According to SevenNet-0 (machine-learned potential), As substituting for S (site 3 of 3) in Pb3S2Se (P-1) (1 in 12) has a substitution energy of 1.17 eV.